crystal; space group; method; atomic volume [Å3/atom]
Ni2CoFeB2; Fmm2; MACE-MPA-0 (machine-learned potential); 8.8
CoNiSi2; Pmn21; GFN1-xTB (tight binding); 12.8
ordered W0.25Mo0.75S2; P-6m2; rVV10; 18.6
AlScLu2O6; I4/m; MACE-MPA-0 (machine-learned potential); 11.1